{"formula": "CaSiZn", "sg": "P6₃/mmc", "case": "non-spin-polarized", "xc": "DFT (r2SCAN)", "incompressibility [GPa]": 60}
{"formula": "B₂NbNi", "sg": "Pnma", "xc": "DFT-PBE", "incompressibility [GPa]": 271}